Formula, Space group, Functional, Formation energy per atom [eV atom⁻¹]
Ho4GeSi3, Pmm2, r2SCAN, -0.91
AlVSe2O8, P2_1/c, r²SCAN+U+rVV10, -1.78
Ta5Se2, I4/mmm, optB86b-vdW, -0.40
CdAlSbTe, Pmn21, r²SCAN+rVV10, -0.37
ErFe6Ga6, Immm, r2SCAN, -0.28
Tb5SnTe5, Cm, r²SCAN+rVV10, -1.52
Na2Sr2Cd15, R-3m, r2SCAN, -0.20
Ca4HfO6, R-3c, r2SCAN, -3.29